First-principles data

Task: estimate the DFT (LDA) result for cubic Sr₄As (Pm-3m) (keeping the Ba₄As lattice) (remark: doubtful: the average over energy may be far from the value at the Fermi level itself, and can even change the other way).
Answer: density of states within about 0.2 eV of the Fermi level 1.247 states/eV per atom

Task: estimate the DFT-HSE06 result for SrCdSi (P63/mmc) (remark: without LO-TO splitting).
Answer: top optical phonon 276 cm-1

Task: estimate the MACE-MPA-0 (machine-learned potential) result for trigonal LiLuAg₂P₂ (P-3m1).
Answer: elastic constant C44 37.39 GPa, Poisson's ratio (Hill average) 0.320, longitudinal speed of sound in a polycrystal 4.408 km/s, transverse speed of sound in a polycrystal 2.269 km/s and elastic Debye temperature 292.6 K

Task: estimate the r2SCAN+SOC result for Sc4As3S (Cmmm).
Answer: energy of formation -1.8 eV/atom